Within MEAM (force field), tetragonal MnCo₃ (I4/mmm, #139) (remark: without LO-TO splitting) is found to have a maximum zone-center phonon frequency (no LO-TO splitting) of 244 1/cm.